Calculated properties

(21-1)-oriented monoclinic YZrO$_{3}$ surface (C2); DFT (r2SCAN); surface formation energy 0.97 J/m²
Cs2Au3Br (P-3m1), (10-11) surface; r2SCAN+rVV10; surface formation energy 0.46 J/m²